Computed values

r2SCAN ΔSCF on r2SCAN+rVV10 geometries run on hydroxyl-terminated wurtzite ZnO(0001) with bridging OH at a surface density of 5.6 nm⁻², surface O atom (bonded to H and Zn, and to Ga of the adsorbate; 0.5 Å above the adsorbate-free surface's top heavy atom) beside the adsorbed product of the step O-GaMe2* + H2O → O-GaMe(OH)* + CH4 (earlier: GaMe3 binds at O-H and loses Me as CH4), coverage 0.92 per nm² (remark: its lab check passed, but had no case like this; the slab has an unscreened polarization field; the product may have lower forms) finished: final-state relaxation term in BE(O 1s) − BE(substrate O 1s) = 1.16 eV